Simulation summary

- bare Cu(111) surface, surface Cu atom (bonded to 2 H and 9 Cu; 0.1 Å above the adsorbate-free surface's top heavy atom) beside the adsorbed product of the step H2 → H* + H* (H2 dissociates at a bond to H), adsorbate coverage of 1.14 per nm²: r²SCAN on r²SCAN+rVV10 geometries (remark: the product may have lower forms) Bader charge of Cu (ground state) 0.17 e, Bader charge of Cu (with the core hole, counting its charge) 0.68 e